DFT results

r2SCAN+rVV10 gives a neutral cadmium vacancy defect (Vac_Cd) (next to 3 Se and 1 Te) in MgCd4Se2Te3 in Cm (simulation box of 30 atoms) (remark: doubtful: the moment doesn't fit the electron count, so bands are partly filled on this k-mesh) a M_tot per cell of 1.396 μB and a highest spin magnetic moment among all atomic sites of 0.260 μB.
HSE06 gives RbKSrCr2O8 in R3m (remark: doubtful: the cell and its end members may not have kept one structure) an energy of mixing ΔE_mix (reference states: K2SrCr2O8 and Rb2SrCr2O8, both in space group R-3m) of 2.399 meV per atom.
MS0 gives a (010) slab of Ca3YHf2As6 in C2/m (thickness t = 17.8 Å) an E_vac − E_F of 4.50 eV.
r2SCAN+SOC predicts that Ti9In3O2 in P-3m1 has a DOS within ~0.4 eV of E_F of 0.978 states/eV per atom.